Calculated properties

[LAK with a full core hole on r2SCAN geometries] amorphous GaZnO_x (Ga/Zn = 1/1), O atom (neighbours Ga at 1.84 Å (which has 4 O), Zn at 1.99 Å (5 O), Zn at 2.05 Å (4 O), Zn at 2.11 Å (4 O)), undefected host, quenched structure no. 7, broadening width 1 eV, energies corrected to reproduce the experimental peak in ZnO (remark: not checked against measurements; a learned potential made the glass): O K-edge XANES peak height (absolute cross section, peak 1 of 3) = 1.07 Mb, O K-edge XAS intensity at the top of peak 2 of 3 (as a cross section) = 0.63 Mb, O K-edge XANES peak cross-section (peak 3 of 3) = 0.35 Mb
[RPBE ΔSCF on r2SCAN+rVV10 geometries] bare TiN(100) surface, I atom (in H2ISi; bonded to Si, and to Ti of the surface) of the adsorbed product of the step SiH2I2 → SiH2I* + I*, surface coverage 0.86 nm⁻² (remark: not checked against measurements; the program warned about the relaxation's electronic state; the product may have lower forms): BE(I 3d5/2) + Φ(adsorbate-free surface) − BE(I 3d5/2, I bonded to Si in SiH2I2 gas) = -3.75 eV
[r2SCAN] amorphous In-Ga-Zn-O (In:Ga:Zn = 1:3:6), O atom (bonded to 1 Ga and 2 Zn; 3.99 Å from the defect) at an O vacancy holding two H (charge 0; as two H on metals; the missing O was bonded to 1 Ga and 3 Zn; nearest metals Ga at 1.6 Å, Zn at 2.1 Å, Zn at 2.2 Å, Zn at 2.7 Å and Zn at 3.4 Å) (remark: not checked against measurements; a learned potential made the glass; with the core hole its sign may differ): O 1s XPS binding energy shift (initial-state approximation) referenced to the mean of all O sites in the defect-free film = -0.19 eV, defect-induced initial-state shift in the O 1s binding energy of the same atom = -0.05 eV
[harmonic transition-state theory on RPBE//rev-vdW-DF2] SiCl2N(CH3)2* dissociation into N(CH3)2* + SiCl2* on the silicon-terminated (210) surface of HfSi (b < c < a setting): log10 k_fwd (s⁻¹) at 200 °C = 7.8, log10 k_fwd (s⁻¹) at 300 °C = 8.8, log10 k_fwd (s⁻¹) at 400 °C = 9.5, log10 of the reverse rate constant in s⁻¹ at 300 °C, per site at unit coverages = 9.1